cesium hydrosulfide [I4/m], p-type carriers / r²SCAN + spin-orbit coupling / S (300 K, doping 1e+18 cm⁻³): 603 uV/K / S (300 K, doping 1e+19 cm⁻³): 407 uV/K / S (300 K, doping 1e+20 cm⁻³): 226 uV/K / S (300 K, doping 1e+21 cm⁻³): 109 uV/K
Co$_{3}$(C$_{2}$O$_{4}$)(SeO$_{3}$)$_{2}$ [C2/m], at 300 K / r²SCAN+U / lattice thermal conductivity: 3.9 W/m·K / k$_{L}$ (no isotope scattering): 4.0 W/m·K / κ$_{L}$ at 100 nm grain size: 3.0 W/m·K / thermal diffusivity α (lattice only): 1.7 mm²/s / constant-volume volumetric heat capacity ρc_v: 2.36 MJ/(m³ K) / heat-capacity-weighted anharmonic linewidth-to-frequency ratio in percent: 2.9
HgCd$_{5}$O$_{6}$ [C2/m] / r²SCAN + spin-orbit coupling (remark: The undoped crystal's own electrons and holes change the coefficient by 10 μV/K or more up to 10²¹ per cm³ at 300 K, up to 10²¹ at 600 K and up to 10²¹ at 900 K, and the second set's often at heavier doping and lower temperature too. Those values hang on the overlap, and on giving electrons and holes the same relaxation time. r2SCAN can close a real gap) / intrinsic S at T = 300 K (DOS scattering model): -115 uV/K / intrinsic S at T = 600 K (DOS scattering model): -58 uV/K / intrinsic S at T = 900 K (DOS scattering model): -40 uV/K
Mg$_{10}$FeO$_{11}$ [P$\bar{1}$] / r²SCAN+U and HSE06 / frequency of the most intense IR-active phonon: 405 1/cm / absolute infrared intensity of the most intense band: 2843 km/mol / total IR intensity: 13212 km/mol / highest longitudinal-optic (LO) polar mode frequency: 716 1/cm
strontium zirconium selenide [Pnma] / r²SCAN + spin-orbit coupling (remark: The undoped crystal's own electrons and holes change the coefficient by 10 μV/K or more up to 10¹⁸ per cm³ at 600 K and up to 10¹⁹ at 900 K, and the second set's often at heavier doping and lower temperature too. Those values hang on the gap, and on giving electrons and holes the same relaxation time. r2SCAN usually makes a gap too narrow. HSE06 gives these bands a gap of 0.69 eV) / intrinsic S$_{aa}$(300 K): 376 uV/K / intrinsic S$_{aa}$(600 K): 216 uV/K / intrinsic S$_{aa}$(900 K): 166 uV/K / b-axis Seebeck coefficient α$_{b}$ (undoped, T = 300 K): -136 uV/K / b-axis Seebeck coefficient α$_{b}$ (undoped, T = 600 K): -109 uV/K / b-axis Seebeck coefficient α$_{b}$ (undoped, T = 900 K): -101 uV/K
BaGa$_{2}$As$_{2}$O$_{7}$ [R32] / r²SCAN / low-frequency dielectric constant: 9.9
sodium hexachlororhodate(III) [P$\bar{3}$1c], at 300 K / r²SCAN / cubic-to-harmonic force ratio in percent at classical thermal displacements: 23 / four-phonon share of heat-carrying phonon scattering in per cent: 14 / percent of lattice heat conduction due to interband phonon tunneling: 26
Y$_{2}$CH$_{2}$ [P$\bar{3}$m1], p-type carriers / HSE06 + spin-orbit coupling / maximum PF/τ at 300 K: 0.74 ×10¹⁰ W/(m K² s) / maximum PF/τ at 600 K: 2.5 ×10¹⁰ W/(m K² s) / maximum PF/τ at 900 K: 4.9 ×10¹⁰ W/(m K² s)
thallium bismuth sulfide [R$\bar{3}$m] / r²SCAN+rVV10 / vibrational Helmholtz free energy at 50 K: 20 meV/atom / vibrational Helmholtz free energy at 100 K: 12 meV/atom / vibrational Helmholtz free energy at 200 K: -18 meV/atom / vibrational Helmholtz free energy at 298 K: -60 meV/atom / vibrational Helmholtz free energy at 600 K: -231 meV/atom / vibrational Helmholtz free energy at 1000 K: -518 meV/atom
La$_{2}$SiO$_{4}$(CO$_{3}$) [P$\bar{1}$], at 300 K / r²SCAN / lattice thermal conductivity along the a axis within a single 100 nm grain: 2.1 W/m·K / κ$_{L}$ along b in a single 100 nm grain: 1.9 W/m·K / c-axis κ$_{ph}$ within one 100 nm crystallite: 1.7 W/m·K
La$_{7}$Ni$_{16}$ [I$\bar{4}$2m] / r²SCAN / superconducting energy gap: 0.040 meV / London penetration depth λ$_{L}$: 130 nm / superconducting coherence length: 650 nm / renormalized Sommerfeld coefficient γ$_{0}$(1 + λ$_{ep}$): 50 mJ/(K² mol of formula units) / spin-summed Fermi-level DOS: 0.64 per eV per atom / ħω_p: 1.8 eV
SrFeIrO$_{6}$ [P312] / r²SCAN+U and PBEsol+U / low-frequency dielectric constant: 26.2